First-principles data

1. orthorhombic Al5PAs3Sb (space group #21), C2 chemical order, 40% hetero-pairs: GFN1-xTB (tight binding) (remark: doubtful: a label or description may not fit the structure that was computed) ΔE relative to the Imm2 ordered structure (20% unlike pairs) -1.791 meV/atom